First-principles data

Compound	Symmetry	System	Functional	Remark	Result
Pd2Bi	P-62m	-	r²SCAN	-	density of states within about 0.2 eV of the Fermi energy 0.553 states/eV per atom
WCo	R-3m	(11-20) face, 5.4 Å thick	r²SCAN	-	γ_surf 2.65 J/m^2
HfNi2Si2	I4/mmm	Mg substituting for Hf, 1 in 5	r²SCAN	-	substitution energy 2.15 eV
Cd3Zn5S5Se3	Pm	Se-site P (next to 3 Cd and 1 Zn), 1 of 6 replaced	r²SCAN	doubtful: the moment doesn't fit the electron count, so bands are partly filled on this k-mesh	net spin magnetization integrated over the cell 0.777 μB; maximum spin magnetic moment on a single atom 0.243 μB
Ca2LaGa6	P6/mmm	(10-10) surface, 19.1 Å film	WC	doubtful: it includes the strain energy of another functional's geometry	γ_surf 1.23 J/m^2
Ta3Nb5N8	P3m1	N-site O (site 6 of 8), 12.5% O substitution	TPSS	-	density of states within about 0.4 eV of the Fermi energy 0.207 states/eV per atom
CaAl2Se4	I422	-	WC	doubtful: it includes the strain energy of another functional's geometry	formation energy -1.18 eV per atom
MgO	-	Mg-site Ti, 1 of 27 replaced	GGA-PBEsol	-	net spin magnetization integrated over the cell 1.926 μB; maximum spin magnetic moment on a single atom 1.319 μB